Calculated properties

We ran r²SCAN+rVV10 on a free-standing (-101) film of 6 cation layers cut from monoclinic (P21/c) HfO2 (bare) (remark: not checked against measurements) and found that its surface excess stress parallel to the cell edge of length 5.18 Å (positive values indicate tension) is -4.14 N/m, its surface stress component perpendicular to the 5.18 Å axis (positive in tension) is 1.46 N/m and its surface shear stress magnitude along the 5.18 Å cell vector is 0.02 N/m.
We ran r²SCAN+rVV10 on a Pbcn ZrO$_{2}$ (100) slab in vacuum (5 cation layers) (Miller indices referred to a 5.0 × 5.6 × 5.2 Å cell, clean surface) (remark: not checked against measurements; the Pbcn crystal isn't quite a minimum; it may have no barrier to the lower form; only metastable) and found that its surface excess stress parallel to the cell edge of length 5.18 Å (positive values indicate tension) is -0.44 N/m, its surface stress component perpendicular to the 5.18 Å axis (positive in tension) is 6.54 N/m and its surface shear stress magnitude along the 5.18 Å cell vector is 0.00 N/m.